Calculations on the recoil ejection of HfF5 from the surface of rearranged form of amorphous HfO2 with F, then modified (O replaced by 2 F: 5.0 per nm²) (HfF5 with its shared ligands kicked outward normal to the surface, its Hf bonded to 2 surface F atoms and its F atoms making 4 bonds to surface Hf, Hf 1.82 Å under the uppermost atom, 1.19 nm², 0 K) with r2SCAN (remark: a learned potential made the glass) yield a mean length of its Hf-F bonds to the surface (before the kick) of 2.17 Å, a mean length of its F-Hf bonds to the surface (before the kick) of 2.08 Å, a mean Hf-F bond length within the group (before the kick) of 2.04 Å, a total Bader charge of the group (before the kick) of -0.69 e, a Bader charge of the kicked Hf (before the kick) of 2.81 e and a mean Bader charge of the F bonded to it (before the kick) of -0.77 e.